Calculated properties

Within LDA, α-niobium subcarbide [Pnma, No. 62] is found to have a heat of formation of -0.55 eV per atom. In the lab, Nb2C (phase not stated) shows a formation enthalpy of -45.4 kcal/mol, or -0.656 eV/atom (298 K). Within r²SCAN, LiErO2 [P21/c] is found to have a heat of formation of -3.23 eV per atom.